Simulation summary

| compound | space group | system | method | remark | result |
|---|---|---|---|---|---|
| tetragonal MgZrN2 | #141 | - | r²SCAN with independent particles and HSE06's gap, where absorption reaches 1 per μm | 1.03 eV above the gap | optical absorption edge taken at α = 1 μm⁻¹ 2.64 eV |
| tetragonal Cu2HgGeTe4 | #82 | - | r²SCAN+rVV10 | - | formation energy from the elements -0.11 eV per atom |
| orthorhombic ZnInAlO4 | #63 | - | r2SCAN | - | minimum frequency of the Γ-point optical and cell-doubling zone-boundary phonons (r2SCAN) 67 1/cm |
| orthorhombic Cs2Se3 | #36 | wavelength: 670, thickness: 2000, diameter: 20, bias: 3, gap: HSE06, bands: semilocal, shift: 0.5 | a photodiode's simulation (drift-diffusion from r²SCAN+rVV10 and HSE06, with an input set by hand) | with an input set by hand | photodiode quantum efficiency (QE) at 670 nm 0.00 %; η × f_3dB 0.00 GHz |
| cubic ordered Mg0.25Cd0.75S | #215 | - | HSE06 with spin-orbit coupling | - | offset of the lowest direct bandgap above the fundamental bandgap (HSE06 hybrid functional with spin–orbit interaction) 0.00 eV; HSE06 band gap reduction due to spin-orbit coupling 0.03 eV |
| Zr4NiCu | I422 | (001) surface, no spin | r2SCAN | - | electron work function 4.07 eV |
| tetragonal La4Ir | #141 | - | optB86b-vdW | - | calculated band-gap energy 0.00 eV |
| monoclinic AuNb2Se6 | #12 | - | r²SCAN+rVV10 | - | K_0 39 GPa |
| tetragonal AgZn2GaS4 | #121 | - | derived from AMSET without the carriers' screening of phonons (r²SCAN's bands fitted to HSE06's, with spin-orbit coupling), and from the phonons' Boltzmann equation (r²SCAN+rVV10) | - | dimensionless figure of merit at 600 K, optimized over hole concentration, with the phonon thermal conductivity scaled from 300 K 0.306 |
| tetragonal ZnBeO2 | #122 | - | r²SCAN+rVV10 | - | K_0 186 GPa |
| defect chalcopyrite CdIn2Te4 | - | - | r²SCAN+rVV10 | - | frequency of the softest optical mode at the Brillouin-zone center 46 1/cm; frequency of the highest optical mode at the Γ point (LO–TO splitting included) 185 1/cm; largest eigenvalue of the static dielectric tensor 11.8 |
| Pm6ZnS4 | Cmcm | - | r²SCAN+rVV10 | 4f moments left out; the magnetic order is undecided | magnetization M 0.07 μ_B/atom |